At the PET-OMat-S+D3(BJ) (machine-learned potential) level, Al8Se5S3 in Pm, no. 6 (+2.4% biaxial strain parallel to (001), zero out-of-plane strain) shows an energy relative to the unstrained cell of 9.804 meV/atom and a mean in-plane stress, positive in tension of 2.652 GPa.
According to DFT-PBEsol, Sn2S3Se in Imm2, no. 44 (uniaxial strain ∥ [100]: +1.2%) has an energy relative to the unstrained cell of 0.587 meV/atom and a uniaxial stress, positive in tension of 0.790 GPa.
According to DFT-PBE, Al2PSb in R3m, no. 160 (-1% (0001) biaxial strain) has an energy relative to the unstrained cell of 2.288 meV/atom and a mean in-plane stress, positive in tension of -1.391 GPa.
According to MACE-MPA-0 (machine-learned potential), Pb2Sn4S3Se3 in P2/m, no. 10 (+1.6% (001) biaxial strain) has an energy relative to the unstrained cell of 2.288 meV/atom and a mean in-plane stress, positive in tension of 0.839 GPa.